First-principles data

RbBiCd2Se4 in P-3m1 / r²SCAN / formation energy -0.80 eV/atom
Na2Mg7C18Cl16 in P-3m1 / r2SCAN+rVV10 / formation energy -1.25 eV/atom
Tl2GaAlSe4 in P-4m2 / r2SCAN+rVV10 / formation energy -0.73 eV/atom
Au2CdBi in P-6m2 / r²SCAN / formation energy -0.11 eV/atom
Cs3Ca2MgBi3 in Cmme / r2SCAN+rVV10 / formation energy -0.83 eV/atom
LiSrSb in Pnma / r²SCAN / formation energy -1.14 eV/atom
PtAu3Sn6 in P3m1 / r²SCAN / formation energy -0.19 eV/atom
Te2O2F8 in P-1 / r2SCAN+D4 / formation energy -1.91 eV/atom
potassium tetrafluoroiodate (KIF4) in I4/mcm / PBE0 / formation energy -1.95 eV/atom
KLi2As in R-3m / r2SCAN+rVV10 / formation energy -0.71 eV/atom
BaLu2ZnO5 in Pnma / r²SCAN / formation energy -3.14 eV/atom
Lu2SbO3Br3 in C2/m / r2SCAN+D4 / formation energy -2.48 eV/atom
Hg2WSe2 in R3m / HSEsol / formation energy -0.36 eV/atom
TaV2B4P in P-6m2 / r²SCAN / formation energy -0.82 eV/atom
NaTlS2 in I-42d / PBEsol / formation energy -0.55 eV/atom
CrV2O6 in Pc / r2SCAN+U / formation energy -2.37 eV/atom
Sr2CoB2O7 in P-42_1m / r²SCAN / formation energy -2.47 eV/atom
CsCoF4 in P4/mbm / r2SCAN+U / formation energy -2.54 eV/atom
MoCoGa8 in Pm-3m / r²SCAN / formation energy -0.12 eV/atom
Li3CaAsTe in Pmc2_1 / r²SCAN / formation energy -1.17 eV/atom
Li3TlHg2Te4 in P-3m1 / r²SCAN / formation energy -0.66 eV/atom
NiGa2 in Fm-3m / r²SCAN / formation energy -0.32 eV/atom
Te3I2 in C2/m / r2SCAN+D4 / formation energy 0.12 eV/atom
In3AlAs2P2 in Pmc2_1 / r2SCAN+rVV10 / formation energy -0.42 eV/atom